| compound | symmetry | system | functional | result |
|---|---|---|---|---|
| Ca2CuIrN2 | Pmmm | 193Ir Mössbauer spectrum | DFT (r2SCAN) | quadrupole splitting ΔEQ of Ir -9.89 mm/s; EFG tensor eigenvalue Vzz for Ir -64.1 ×10²¹ V/m²; asymmetry parameter η of the Ir EFG tensor 0.09 |
| Ag3Au2In | C2/c | gold-197 Mössbauer spectra | DFT (r2SCAN) | quadrupole splitting ΔEQ of Au -1.75 mm/s; EFG tensor eigenvalue Vzz for Au -16.1 ×10²¹ V/m²; asymmetry parameter η of the Au EFG tensor 0.35 |
| Y6Au2C | P2_1/c | gold-197 Mössbauer spectra | DFT (r2SCAN) | quadrupole splitting ΔEQ of Au 0.94 mm/s; EFG tensor eigenvalue Vzz for Au 8.58 ×10²¹ V/m²; asymmetry parameter η of the Au EFG tensor 0.42 |
| Sc4Rh2AuIn | R-3m | gold-197 Mössbauer spectra | DFT (r2SCAN) | quadrupole splitting ΔEQ of Au 0.38 mm/s; EFG tensor eigenvalue Vzz for Au 3.57 ×10²¹ V/m²; asymmetry parameter η of the Au EFG tensor 0.00 |
| CaAuCdIn | Cmc2_1 | gold-197 Mössbauer spectra | DFT (r2SCAN) | quadrupole splitting ΔEQ of Au 1.74 mm/s; EFG tensor eigenvalue Vzz for Au 16.4 ×10²¹ V/m²; asymmetry parameter η of the Au EFG tensor 0.09 |
| Ti6IrSn | Pm-3 | iridium-193 Mössbauer spectra | DFT (r2SCAN) | quadrupole splitting ΔEQ of Ir 0.01 mm/s; EFG tensor eigenvalue Vzz for Ir 0.035 ×10²¹ V/m²; asymmetry parameter η of the Ir EFG tensor 0.00 |
| IrPd3Pt4 | I4/mmm | iridium-193 Mössbauer spectra | DFT (r2SCAN) | quadrupole splitting ΔEQ of Ir -0.23 mm/s; EFG tensor eigenvalue Vzz for Ir -1.48 ×10²¹ V/m²; asymmetry parameter η of the Ir EFG tensor 0.00 |
| Ba4Au3Ge20 | Pm-3n | gold-197 Mössbauer spectra | DFT (r2SCAN) | quadrupole splitting ΔEQ of Au -0.41 mm/s; EFG tensor eigenvalue Vzz for Au -3.83 ×10²¹ V/m²; asymmetry parameter η of the Au EFG tensor 0.00 |
| La3AuO6 | P2/m | gold-197 Mössbauer spectra | DFT (r2SCAN) | quadrupole splitting ΔEQ of Au 1.94 mm/s; EFG tensor eigenvalue Vzz for Au 18.3 ×10²¹ V/m²; asymmetry parameter η of the Au EFG tensor 0.13 |
| Ba3Au2In3 | Cmcm | gold-197 Mössbauer spectra | DFT (r2SCAN) | quadrupole splitting ΔEQ of Au 2.64 mm/s; EFG tensor eigenvalue Vzz for Au 23.9 ×10²¹ V/m²; asymmetry parameter η of the Au EFG tensor 0.50 |
| Hf3Ni2Au3 | P-62m | gold-197 Mössbauer spectra | DFT (r2SCAN) | quadrupole splitting ΔEQ of Au 3.25 mm/s; EFG tensor eigenvalue Vzz for Au 29.2 ×10²¹ V/m²; asymmetry parameter η of the Au EFG tensor 0.55 |
| Zr4CoAu | P4/mcc | gold-197 Mössbauer spectra | DFT (r2SCAN) | quadrupole splitting ΔEQ of Au -0.20 mm/s; EFG tensor eigenvalue Vzz for Au -1.89 ×10²¹ V/m²; asymmetry parameter η of the Au EFG tensor 0.00 |